- HfWO5 in I4mm: CHGNet 0.3.0 (machine-learned potential) (remark: without LO-TO splitting) highest optical phonon frequency at Γ 1001 cm⁻¹